DFT results

ordered Mg<sub>0.5</sub>Cd<sub>0.25</sub>Zn<sub>0.25</sub>O (P4mm), (001) in-plane biaxial strain of -4.5%; r2SCAN meta-GGA; volume per atom: 11 Å³ per atom
CdGeO3 ilmenite (R-3); r2SCAN meta-GGA; computed bandgap: 2.3 eV
Mn3HgS3Te (Pmm2); DFT (PBEsol) (remark: not the ground state); volume per atom: 24 Å³ per atom
AcF<sub>2</sub>I (P-3m1), -2.4% [1-100] uniaxial strain, lateral dimensions fixed; r²SCAN+D3(BJ); computed minimum direct band gap: 4.779 eV
Al<sub>4</sub>AuGaSc (P4/mmm); PET-MAD-S 1.6 (machine-learned potential) (remark: without LO-TO splitting); highest-frequency Γ mode without LO–TO splitting: 335 cm-1
W3Cr5 (P4/mmm), on the lattice of V3Cr5; r2SCAN meta-GGA (remark: without LO-TO splitting); highest-frequency Γ mode without LO–TO splitting: 383 cm-1
Ag<sub>2</sub>CaSe<sub>4</sub>Sn (I-4); PET-MAD-S 1.6 (machine-learned potential); E<sub>f</sub>: -0.7 eV atom⁻¹
HfS<sub>2</sub>Se<sub>4</sub>Sn<sub>2</sub> (P3m1); rVV10; softest optical mode frequency at q = 0 (negative if unstable): 17.98 cm-1
ordered Ga<sub>0.75</sub>Al<sub>0.25</sub>P (P3m1); r²SCAN0; computed bandgap: 3.0 eV
CdSc2InN (P4/mmm); DFT (PBEsol); ρλ perpendicular to the c-axis: 15.95 10⁻¹⁶ Ω m²; ρλ figure of merit for c-axis transport: 18.21 10⁻¹⁶ Ω m²; Poisson's ratio from the Hill-averaged bulk and shear moduli: 0.245; longitudinal wave velocity of the polycrystalline aggregate: 5.400 km/s; transverse acoustic velocity v<sub>T</sub> in polycrystalline form: 3.137 km/s; θ<sub>D</sub>^el: 397.4 K
Cl<sub>5</sub>Cs<sub>2</sub>GeI (I4mm); r²SCAN+D3(BJ); E<sub>f</sub>: -1.6 eV atom⁻¹
In<sub>2</sub>N<sub>3</sub>Sc (P-3m1); DFT-LDA; computed minimum direct band gap: 1.135 eV
OsPdSb (F-43m); HSE06 hybrid DFT; mean density of states in a window of roughly ±0.2 eV centred on E<sub>F</sub>: 0.393 states/eV per atom; average Fermi velocity: 8.262 10⁵ m/s; Voigt–Reuss–Hill shear modulus: 61.05 GPa; Young's modulus E in the Hill approximation: 165.0 GPa; C11: 260.5 GPa; C12: 147.4 GPa
AsSSe<sub>2</sub>Zn (P-1); rVV10; B<sub>0</sub>: 32 GPa
Ag<sub>2</sub>GeHgSe<sub>4</sub> (I-42m); PET-OMAD-S (machine-learned potential); B<sub>0</sub>: 53 GPa
ordered Cd<sub>0.5</sub>Mg<sub>0.5</sub>S<sub>0.25</sub>Te<sub>0.25</sub>Se<sub>0.5</sub> (Amm2); DFT (PBEsol); volume per atom: 28 Å³ per atom
ordered ZnSi<sub>0.5</sub>Ge<sub>0.5</sub>Se<sub>3</sub> (R3), uniaxial strain ∥ [0001]: -0.75%; rVV10 (remark: without LO-TO splitting); highest-frequency Γ mode without LO–TO splitting: 320 cm-1
ordered CaAuAs<sub>0.75</sub>P<sub>0.25</sub> (Fmm2); r2SCAN meta-GGA; ρ<sub>calc</sub>: 7.468 g/cm3; average nearest-neighbour interatomic distance: 2.708 angstrom; a: 8.257 angstrom; b-axis lattice constant: 8.657 angstrom; cell parameter along the c axis: 14.98 angstrom; average nearest-neighbor distance around As (CN = 3): 2.532 angstrom
K<sub>2</sub>PRb (Fm-3m); DFT-LDA; softest optical mode frequency at q = 0 (negative if unstable): 77.46 cm-1
Ag<sub>2</sub>BGaSe<sub>4</sub> (I-4); r²SCAN-L; CBM effective mass: 0.13 m_e
ordered MgScMo<sub>0.5</sub>W<sub>0.5</sub>O<sub>4</sub> (C2/m), uniaxial strain ∥ [010]: -1.5%; HSE06 hybrid DFT (remark: not the ground state); computed bandgap: 1.9 eV
AlMgPt<sub>2</sub>Sc (I-4m2); SevenNet-0 (machine-learned potential); softest optical mode frequency at q = 0 (negative if unstable): 35.18 cm-1
Ge<sub>2</sub>Pd<sub>2</sub>Y (I4/mmm), uniaxial strain ∥ [100]: +1%; PET-OMat-S (machine-learned potential); E<sub>strained</sub> − E<sub>unstrained</sub>: 0.490 meV atom⁻¹; σ (uniaxial, tension positive): 0.881 GPa
Ta2CrCo (Fm-3m); GAM; E<sub>f</sub>: 0.0 eV atom⁻¹
Al<sub>2</sub>BInP<sub>4</sub> (R3m), at 8 GPa; mBEEF; volume per atom: 18 Å³ per atom
Al<sub>2</sub>PtRh (Fm-3m); PBEsol+DMFT; computed bandgap: 0.0 eV
GaPtZr (P6<sub>3</sub>/mmc), +1.5% [11-20] uniaxial strain, lateral dimensions fixed; r2SCAN meta-GGA; average nearest-neighbour interatomic distance: 2.707 angstrom; d<sub>min</sub>(Pt–first shell): 2.575 angstrom; largest Pt–ligand distance in the first coordination shell: 2.597 angstrom
BiCd<sub>2</sub>InO<sub>6</sub> (R3); vdW-DF-cx; softest optical mode frequency at q = 0 (negative if unstable): 96.92 cm-1
ordered Hf<sub>5</sub>Zn<sub>0.5</sub>Cd<sub>0.5</sub> (I4/mmm); DFT (PBEsol); volume per atom: 21 Å³ per atom
Cl<sub>4</sub>Fr<sub>2</sub>I<sub>2</sub>Mn (I4/mmm), (001) in-plane biaxial strain of +0.5%; DFT (PBEsol); volume per atom: 33 Å³ per atom
Cs3F2Cl (P-3m1); PET-MAD-S 1.6 (machine-learned potential); softest optical mode frequency at q = 0 (negative if unstable): 43.66 cm-1
Ag2HgSnSe4 (I-42m); HSE06 hybrid DFT; computed bandgap: 0.4 eV